{"formula": "amorphous Zr2Al2O7", "case": "reaction Al-O + NH3 → Al-NH2 + H-O of one molecule with one Al-O bond, at one 1.78 Å bond picked as typical, with the attacked Al bonded to 5 O, and the leaving O to 2 Al and 1 Zr at angles of 95° and 136° to the bond, at the transition state", "xc": "r²SCAN+rVV10", "remark": "a learned potential made the glass; other bonds change too; the attacked bond doesn't fully break", "partial charge of the attacked aluminum from Bader analysis [e]": 2.48, "Bader charge of the leaving oxygen [e]": -1.52, "net Bader charge on the reacting molecule's N [e]": -1.53, "QTAIM charge of the transferred H atom [e]": 0.52}
{"formula": "vitreous Al2SiO5", "case": "reaction Al-O + H2O → Al-OH + H-O of one molecule with one Al-O bond, at one 1.7 Å bond picked for a low transition state and for a low product, with the attacked Al bonded to 4 O, and the leaving O to 2 Al at an angle of 126° to the bond, in the product", "xc": "r²SCAN+rVV10", "remark": "a learned potential made the glass; other bonds change too; the attacked bond doesn't fully break", "partial charge of the attacked aluminum from Bader analysis [e]": 2.52, "Bader charge of the leaving oxygen [e]": -1.51, "net Bader charge on the reacting molecule's O [e]": -1.48, "QTAIM charge of the transferred H atom [e]": 0.66}
{"formula": "vitreous HfAl2O5", "case": "reaction Al-O + HF → Al-F + H-O of one molecule with one Al-O bond, in the product formed at one 1.8 Å bond chosen for its low-lying saddle point, between the attacked Al (bonded to 4 O) and the leaving O (bonded to 3 Al, at 120° and 131° to the bond)", "xc": "r²SCAN+rVV10", "remark": "a learned potential made the glass; other bonds change too; the molecule falls apart with no barrier", "partial charge of the attacked aluminum from Bader analysis [e]": 2.52, "Bader charge of the leaving oxygen [e]": -1.53, "net Bader charge on the reacting molecule's F [e]": -0.90, "QTAIM charge of the transferred H atom [e]": 0.65}
{"formula": "vitreous AlN", "case": "reaction Al-N + HCl → Al-Cl + H-N of one molecule with one Al-N bond, at one 1.89 Å bond picked as typical, with the attacked Al bonded to 4 N, and the leaving N to 4 Al at angles of 100°, 121° and 122° to the bond, in the product", "xc": "r²SCAN+rVV10", "remark": "a learned potential made the glass; other bonds change too; the molecule falls apart with no barrier; the attacked bond doesn't fully break", "partial charge of the attacked aluminum from Bader analysis [e]": 2.42, "Bader charge of the leaving nitrogen [e]": -2.04, "net Bader charge on the reacting molecule's Cl [e]": -1.01, "QTAIM charge of the transferred H atom [e]": 0.40}
{"formula": "amorphous MgAl2O4", "case": "reaction Al-O + H2O → Al-OH + H-O of one molecule with one Al-O bond, at one 1.83 Å bond picked for a low transition state, with the attacked Al bonded to 4 O, and the leaving O to 3 Al at angles of 112° and 131° to the bond, before the molecule comes", "xc": "r²SCAN+rVV10", "remark": "a learned potential made the glass", "partial charge of the attacked aluminum from Bader analysis [e]": 2.48, "Bader charge of the leaving oxygen [e]": -1.68}
{"formula": "vitreous Al2O3", "case": "reaction Al-O + H2 → Al-H + H-O of one molecule with one Al-O bond, at one 1.83 Å bond picked for a low transition state and for a low product, with the attacked Al bonded to 5 O, and the leaving O to 3 Al at angles of 118° and 148° to the bond, at the transition state", "xc": "r²SCAN+rVV10", "remark": "a learned potential made the glass; other bonds change too", "partial charge of the attacked aluminum from Bader analysis [e]": 2.50, "Bader charge of the leaving oxygen [e]": -1.55, "AIM charge on the attacking hydrogen atom from the reactant molecule [e]": -0.51, "QTAIM charge of the transferred H atom [e]": 0.40}
{"formula": "vitreous Al3O3N", "case": "reaction Al-O + H2O → Al-OH + H-O of one molecule with one Al-O bond, at one 1.72 Å bond picked as typical, with the attacked Al bonded to 3 O and 1 N, and the leaving O to 3 Al at angles of 109° and 144° to the bond, in the product", "xc": "r²SCAN+rVV10", "remark": "a learned potential made the glass; other bonds change too; the attacked bond doesn't fully break", "partial charge of the attacked aluminum from Bader analysis [e]": 2.48, "Bader charge of the leaving oxygen [e]": -1.49, "net Bader charge on the reacting molecule's O [e]": -1.49, "QTAIM charge of the transferred H atom [e]": 0.61}